First-principles data

crystal	space group	method	highest polar LO phonon frequency [cm⁻¹]
Ba2MoO5	P1	r²SCAN	895
Sr5(BO3)3Br	C2221	r²SCAN	1354
monoclinic CuO9P3	Cc	r²SCAN and HSE06	1300
orthorhombic GeS4Sc2	Pnma	r²SCAN	387
monoclinic Ba2S4Sn	P2_1/c	r²SCAN and r²SCAN+rVV10	384
β-dizirconium oxide phosphate	-	r²SCAN	1288
RhAsP	P21/c	r²SCAN	434
Ruddlesden-Popper BaFe2La2O7	-	r²SCAN+U and HSE06	655
triclinic copper(II) orthoarsenate (Cu3(AsO4)2)	P-1	r²SCAN and HSE06	936
trigonal potassium tellurate(IV) (K2TeO3)	P-3	r²SCAN	772
triclinic CuO9Se3Sr2	P-1	r²SCAN and HSE06	841
γ-barium aluminum pentafluoride	-	r²SCAN	743
SrS2O7	P-1	r²SCAN	1348
Ca2ThSi8O20	I422	r²SCAN	1297
monoclinic Ba2CaSnTe4	P2/m	r²SCAN and r²SCAN+rVV10	187
Cu2ZrTeSeS	C2/m	r²SCAN	327